DFT results

- As6GePd4Rh3Ti6 (R3, no. 146): DFT-r2SCAN K0 140 GPa
- O9RbTaY4 (P2_1/m, no. 11): r2SCAN+rVV10 shear modulus of elasticity 68 GPa, E 174 GPa
- TiVGe (P4/nmm), (001) surface: DFT-r2SCAN (remark: on (001), next to Ti) activation barrier Ea for dissociative adsorption of CH4(g) calculated with the r2SCAN functional 0.75 eV, energy barrier for CH4 dissociation from the molecularly adsorbed state (r²SCAN) 0.94 eV, ETS for CH4 dissociation in r2SCAN 0.75 eV, DFT-r2SCAN energy of side-by-side CH4 dissociation products 0.05 eV
- Th2GeSe (I41/amd), (100) surface: r2SCAN+rVV10 specific surface energy 1.05 J m-2
- F2Hf8O15 (C2/c, no. 15): DFT-r2SCAN crystallographic density Dx 9.82 g/cm^3, energy above the convex hull of competing phases 37 meV/atom, E_coh per atom 7.60 eV atom⁻¹
- BiS3Y (P2_13, no. 198): r2SCAN+rVV10 net magnetization 0.00 μB/atom
- In2SSe2 (I4_1/amd, no. 141): r2SCAN+rVV10 crystallographic density Dx 5.23 g/cm^3, energy above the convex hull of competing phases 22 meV/atom, E_coh per atom 3.42 eV atom⁻¹
- CdSnSr (P-62m, no. 189), (21-31) facet: DFT-r2SCAN specific surface energy 0.71 J m-2
- Ti2GeC MAX phase (P63/mmc): DFT-r2SCAN net magnetization 0.00 μB/atom
- GeLa17ScSi18Zn17 (Pm, no. 6): DFT-r2SCAN volume per atom 22.3 Å3/atom
- B3O6Y (C2/c, no. 15): r2SCAN+rVV10, harmonic lowest Γ-point optical phonon frequency (r2SCAN, negative if imaginary) 109 cm-1, r2SCAN frequency of the highest-lying Γ phonon before the LO-TO correction 1457 cm-1, minimum r2SCAN phonon frequency at cell-doubling zone-boundary points (negative if imaginary) -40 cm-1, largest imaginary phonon frequency (r2SCAN, given as negative, 0 if none) -40 cm-1, max. phonon freq. (r2SCAN) 1588 cm-1
- CdGaLiO3 (R-3m, no. 166): r2SCAN+rVV10 E_f -1.71 eV atom⁻¹